## ScNiAs (F-43m), (100) surface, no spin
r²SCAN results
surface energy: 1.58 J/m²

## orthorhombic Gd2MgO4 (Pnma)
r²SCAN results
remark: the magnetic order is undecided
largest atomic moment: 6.85 μB
magnetisation: 0.00 T
lead of parallel spins over the best other order: -3 meV per magnetic atom

## rhombohedral Sc2Fe9Ga4Si2 (R-3m)
r²SCAN results
bulk modulus: 140 GPa

## tetragonal Nb7Ge (P4/mmm), without spin polarization
r²SCAN results
density: 8.52 g/cm³
cohesive energy: 6.27 eV/atom
states at Fermi level: 0.794 per eV per atom

## triclinic Ga2C (P-1)
r²SCAN results
formation energy: 0.06 eV per atom

## monoclinic Sn5Si (P2/m)
r²SCAN results
density: 5.27 g/cm³
energy above competing phases: 57 meV/atom
cohesive energy: 3.44 eV/atom
states at Fermi level: 0.04 per eV per atom

## tetragonal TaMoO4 (P-421m)
r²SCAN+U results
theoretical least direct gap: 2.34 eV

## Fe3O3(OH)3·H2O (P21)
r²SCAN+U+rVV10 results
formation energy: -1.39 eV per atom

## LaNiO3 (R-3c)
r²SCAN+DMFT at 600 K results
magnetic ions' share of the states at the poorer edge of that gap: 0.00 %

## monoclinic PdSc2O4 (P2/c)
r²SCAN results
density: 4.93 g/cm³
energy above competing phases: 127 meV/atom
cohesive energy: 6.16 eV/atom

## monoclinic Nb3MnC (Cm)
r²SCAN results
density: 7.39 g/cm³
energy above competing phases: 173 meV/atom
cohesive energy: 6.22 eV/atom
states at Fermi level: 0.52 per eV per atom

## monoclinic LaY2GaO6 (P21)
r²SCAN results
formation energy: -3.33 eV per atom

## hexagonal ZrMn6Ge5Sb (P-6m2)
r²SCAN results
volume: 14.8 Å³ per atom

## monoclinic NiPdF4 (P21/c)
r²SCAN results
formation energy: -1.82 eV per atom

## ScNbV4In2 (P4/mmm)
r²SCAN results
shear modulus: 40 GPa
Young's modulus: 106 GPa

## monoclinic Ni3GeS5 (P21)
r²SCAN+rVV10 results
density: 4.48 g/cm³
energy above competing phases: 52 meV/atom
cohesive energy: 4.22 eV/atom